According to HSE06, Ptᵢ× in Y₄PtGa₃ (No. 1) (32-atom cell, chemical potentials of the pure elements) (remark: doubtful: it includes the strain energy of another functional's geometry) has an E_f of -0.04 eV.

At the MS2 level, Sb_{Tl}× in TlInSb₄ (No. 191) (36-atom cell, chemical potentials of the pure elements) (remark: doubtful: it includes the strain energy of another functional's geometry) shows an E_f of 0.92 eV.